DFT results

With r2SCAN + spin-orbit coupling, we obtain for KLu(C<sub>2</sub>O<sub>4</sub>)<sub>2</sub>·4H<sub>2</sub>O in I4<sub>1</sub>/a a r2SCAN band gap with spin-orbit coupling of 3.91 eV.
With r²SCAN, we obtain for CuAl<sub>2</sub>AsSe<sub>2</sub> in I-4m2 an atomic volume of 22 Å³ per atom.
Calculations on SrPb<sub>2</sub>CdF<sub>8</sub> in Pmmm with r²SCAN yield an effective electron mass in the a direction of 0.53 m_0, an electron effective mass along the b axis of 0.56 m_0 and a m<sub>e</sub>*[001] of 0.62 m_0.
With r²SCAN, we obtain for Sr8Pt2Au3 in Cmmm a bulk resistivity times mean free path along the axis where the product is largest of 42.5 ×10⁻¹⁶ Ω m².
Calculations on Sc<sub>6</sub>In<sub>2</sub>ON in Fm-3m with r²SCAN yield an ε<sub>2</sub> at 3 eV excluding the intraband (Drude) term of 12 and an ε<sub>2</sub> at 5 eV excluding the intraband (Drude) term of 7.1.
Calculations on LaCuNb<sub>2</sub>O<sub>7</sub>Br in P4/mmm with r2SCAN+U yield a ΔH<sub>f</sub> of -2.7 eV/atom.
Calculations on Rb<sub>5</sub>TcO<sub>4</sub>F<sub>2</sub> in Amm2 with r²SCAN yield an energy above the ground-state hull of 20 meV/atom, an energy of cohesion of 4.01 eV/atom and a mass density of 3.89 g cm⁻³.
With r2SCAN+rVV10, we obtain for Ba<sub>2</sub>P<sub>7</sub>I in P2<sub>1</sub>/m an elastic constant C<sub>44</sub> of 16.1 GPa, an elastic constant C<sub>55</sub> of 25.5 GPa, an elastic constant C<sub>66</sub> of 15.5 GPa, an elastic constant C<sub>15</sub> of -1.8 GPa, an elastic constant C<sub>25</sub> of -4.6 GPa and an elastic constant C<sub>35</sub> of -0.5 GPa.
Calculations on Sr3PtAg in Cmmm with r²SCAN yield a Pt 5d electron count per atom (filled states) of 9.6, a barycentre of the filled part of the Pt 5d band referenced to the Fermi energy of -2.84 eV, an Ag 4d electron count per atom (filled states) of 9.9 and a barycentre of the filled part of the Ag 4d band referenced to the Fermi energy of -4.65 eV.
Calculations on Li<sub>3</sub>Tl<sub>3</sub>MnCl<sub>8</sub> in R-3m with r2SCAN+U+rVV10 yield a m<sub>e</sub>* (DOS) of 0.43 m_0, an effective conduction band density of states (300 K) of 7.2e+18 cm⁻³, a gap to the next-higher conduction band in the same spin channel of 0.76 eV, an effective mass of holes of 2.3 m_0, an effective hole mass for density of states calculations of 5.0 m_0 and an effective DOS N<sub>v</sub> (T = 300 K) of 2.8e+20 cm⁻³.
With r²SCAN, we obtain for La<sub>2</sub>Si<sub>4</sub>CN<sub>6</sub> in Pnma a bandgap pressure coefficient α<sub>P</sub> of -0.3 meV/GPa, a calculated slope of E<sub>g</sub> versus the natural logarithm of volume of 0.05 eV, a calculated derivative of the smallest direct gap with respect to ln V of 0.05 eV and a modulus of hydrostatic compression of 163 GPa.
With r2SCAN+rVV10 shifted to the HSE06 gap, we obtain for C<sub>5</sub>H<sub>3</sub>N<sub>3</sub>O<sub>5</sub> in Pna2<sub>1</sub> a refractive index extrapolated to infinite wavelength of 1.92, an ε<sub>∞</sub> of 3.68, a refractive index n (λ = 589 nm) of 2.03, an optical birefringence (λ → ∞) of 0.134, a birefringence (λ = 589 nm) of 0.172 and a reciprocal dispersive power of 9.7.